the first transition state in the aqueous cleavage of the Hf-N bond of HfF3-NH2 (a cluster model of the oxidised surface of a nitride of Hf) by HF2⁻, 3 further explicit waters, etchant at 1 mol/L, a path on which the metal first binds the new group; at this point: Hf-F forms and H transfer
functional: ωB97M-V/SMD//B3LYP-D4
Wiberg index of the scissile Hf–N bond to the leaving group: 0.35
IAO-derived charge of the hafnium center: 1.82 e
IAO atomic charge on the departing N atom: -0.80 e
Wiberg bond index of the forming Hf–F bond: 0.11